Simulation summary

At the DFT-PBE level, gamma-MoC shows a density of states N(E) averaged over approximately EF ± 0.2 eV of 0.212 states/eV per atom and an average Fermi velocity of 5.571 10⁵ m/s.
According to PW91, ZrCl2 [Fm-3m] has a density of states N(E) averaged over approximately EF ± 0.2 eV of 1.865 states/eV per atom and an average Fermi velocity of 1.428 10⁵ m/s.
At the DFT-PBE level, HfWAlC [P-6m2] shows a density of states N(E) averaged over approximately EF ± 0.2 eV of 0.546 states/eV per atom.
According to DFT-PBEsol, MoP [P-6m2] (P = 4 GPa) has a density of states N(E) averaged over approximately EF ± 0.2 eV of 0.372 states/eV per atom, an average Fermi velocity of 6.447 10⁵ m/s, a Hill shear modulus of 152.2 GPa, an aggregate Young's modulus Y (VRH) of 381.1 GPa, a C11 of 388.4 GPa and a C12 of 146.1 GPa.
According to DFT-PBE, CsCl-type RhIn has a density of states N(E) averaged over approximately EF ± 0.2 eV of 0.575 states/eV per atom and an average Fermi velocity of 3.747 10⁵ m/s.
At the DFT-PBE level, SrGe2 [P6/mmm] shows a density of states N(E) averaged over approximately EF ± 0.2 eV of 0.431 states/eV per atom and an average Fermi velocity of 7.628 10⁵ m/s.
According to DFT-r2SCAN, Zr2VN3 [P-3m1] (remark: doubtful) has a density of states N(E) averaged over approximately EF ± 0.2 eV of 0.503 states/eV per atom, a Hill shear modulus of 152.6 GPa, an aggregate Young's modulus Y (VRH) of 385.1 GPa, a C11 of 446.7 GPa, a C12 of 153.9 GPa and a C13 of 195.2 GPa.
At the DFT-PBE level, NbSiAs [P4/nmm] (at 2 GPa) shows a density of states N(E) averaged over approximately EF ± 0.2 eV of 0.205 states/eV per atom.
According to WC, KTaS3 [Pm-3m] has a density of states N(E) averaged over approximately EF ± 0.2 eV of 0.355 states/eV per atom.
According to DFT (LDA), Sc3PbC [Pm-3m] has a density of states N(E) averaged over approximately EF ± 0.2 eV of 0.486 states/eV per atom.
According to DFT-PBEsol, Ti2PtAl [P3m1] has a density of states N(E) averaged over approximately EF ± 0.2 eV of 0.754 states/eV per atom, an average Fermi velocity of 2.520 10⁵ m/s, a Hill shear modulus of 62.95 GPa, an aggregate Young's modulus Y (VRH) of 165.5 GPa, a C11 of 210.1 GPa and a C12 of 117.5 GPa.
At the WC level, IrRhCu2 [P3m1] shows a density of states N(E) averaged over approximately EF ± 0.2 eV of 0.932 states/eV per atom and an average Fermi velocity of 3.689 10⁵ m/s.